{"formula": "orthorhombic Nb2CN", "sg": "Cmc21", "case": "substitutional B impurity at the N site (B_{N}), 1 in 8", "xc": "r²SCAN+SOC", "remark": "doubtful: it includes the strain energy of another functional's geometry", "substitutional energy [eV]": 3.67}